Q: What does HSE give for Sr2Y2LiAgSe6 [Amm2]?
A: The theoretical Eg (direct) is 2.511 eV.

Q: What does HSE give for Bi1 Te2 [No. 12]?
A: The theoretical Eg (direct) is 0.812 eV.